compound & space group & theory & result \\
\hline
Au₂AgMg₄ & R3̄m & DFT-r2SCAN & calculated energy gap 0.00 eV \\
IrTiSr₂O₆ & C2/m & DFT-HSE06 & maximum absolute local magnetic moment on Ir (atomic-sphere integration) 0.49 Bohr magnetons \\
MgAl(HPO4)(PO4)·2H2O & P21 & DFT-r2SCAN & bulk modulus B 44 GPa \\
WCrYO₆ & P3̄1c & r²SCAN+U & C11 304 GPa; C12 137 GPa; C13 115 GPa; C33 196 GPa; C44 81.4 GPa; C15 20.8 GPa \\
TbTmCF2 & P3m1 & DFT-r2SCAN & conduction-band effective mass parallel to the ab plane 0.47 m_e; electron effective mass me* along the c direction 0.86 m_e \\
LaTaO4 & P21/c & r²SCAN shifted to the HSE06 gap & photon energy hν at the 1 per micron onset of direct absorption 4.78 eV; calculated E_onset − Eg 0.49 eV; photon energy hν at the 10 per micron onset of direct absorption 5.26 eV; direct absorption coefficient at 589 nm 0.00 per μm; photovoltaic efficiency limit of a 0.5 μm film from direct optical transitions 0.0 % \\
InMgCa₂ & Cmcm & DFT-r2SCAN & PDOS(EF) of calcium 3d orbitals per eV per atom of Ca 0.56; PDOS(EF) of indium 5s orbitals per eV per atom of In 0.019; PDOS(EF) of indium 5p orbitals per eV per atom of In 0.36 \\
PdIrMo₂ & Pmm2 & DFT-r2SCAN & real permittivity ε′ at 633 nm 8.2; imaginary permittivity ε″ at 633 nm 32 \\
ZnPbNa₂F₈ & Cmmm & r²SCAN shifted to the HSE06 gap & photon energy hν at the 1 per micron onset of direct absorption 4.64 eV; calculated E_onset − Eg 0.44 eV; photon energy hν at the 10 per micron onset of direct absorption 4.98 eV; direct absorption coefficient at 589 nm 0.00 per μm; photovoltaic efficiency limit of a 0.5 μm film from direct optical transitions 0.0 % \\
GaZn₃Pd₄Sr₂ & P4̄m2 & DFT-r2SCAN & formation energy per atom -0.63 eV/atom \\
W₂TeS₃ & P6̄m2 & r²SCAN+rVV10 & pressure derivative of the band gap 8.7 meV/GPa; calculated volumetric deformation potential of the energy gap -0.35 eV; calculated direct band gap deformation potential ∂Eg,dir/∂ln V -1.68 eV; bulk modulus of elasticity 40.3 GPa \\
Ga₂Ni₇Ca₃ & R3̄m & DFT-r2SCAN & reflectivity for light of wavelength 450 nm 47 %; reflectivity for light of wavelength 550 nm 58 %; reflectivity for light of wavelength 633 nm 63 %; reflectivity for light of wavelength 650 nm 64 % \\